Computed values

## Rb₂NaAlCl₆ in #225
r²SCAN+SOC results
spin-orbit splitting energy Δ_0 of the valence band: 0.067 eV
magnitude of the valence-band spin splitting: 0.00 meV
valence-band spin-splitting strength α_v: 0.00 eV Å
spin splitting of the conduction band: 0.00 meV
conduction-band spin-splitting coefficient α: 0.00 eV Å

## CaLaPTe in #160
r²SCAN+SOC results
spin-orbit splitting energy Δ_0 of the valence band: 0.44 eV
magnitude of the valence-band spin splitting: 0.00 meV
spin splitting of the conduction band: 0.00 meV
conduction-band spin-splitting coefficient α: 0.15 eV Å

## Na4Y3ScS8 in R-3m
r²SCAN+SOC results
spin-orbit splitting energy Δ_0 of the valence band: 0.10 eV
magnitude of the valence-band spin splitting: 0.00 meV
valence-band spin-splitting strength α_v: 0.00 eV Å
spin splitting of the conduction band: 0.00 meV
conduction-band spin-splitting coefficient α: 0.00 eV Å

## Sr₂Ca₂Sb₂S in #139
r²SCAN+SOC results
spin-orbit splitting energy Δ_0 of the valence band: 0.53 eV
magnitude of the valence-band spin splitting: 0.00 meV
valence-band spin-splitting strength α_v: 0.00 eV Å
spin splitting of the conduction band: 0.00 meV
conduction-band spin-splitting coefficient α: 0.00 eV Å